Simulation summary

DFT (r2SCAN) run on L10 MnPd(211) finished: work function φ = 4.2 eV
r2SCAN+rVV10 run on Bi5Se5S2(20-3) (C2/m) finished: work function φ = 4.5 eV